rev-vdW-DF2 run on CH2CHCH2 adsorbed on Pt(111) finished: minimum adsorbate–surface C–Pt distance = 2.10 Å, intra-adsorbate C–H bond length = 1.10 Å, C–C bond length in the adsorbate = 1.48 Å